Computed values

Task: estimate the TPSS result for ZrCaSb2 (R-3m, #166).
Answer: average DOS within approximately ±0.2 eV of the Fermi level 0.242 states/eV per atom and mean Fermi speed 6.038 10⁵ m/s

Q: What does GW (G0W0@PBE) give for Sr2H3NO6 (P-62m, #189)?
A: The calculated direct band gap is 6.915 eV.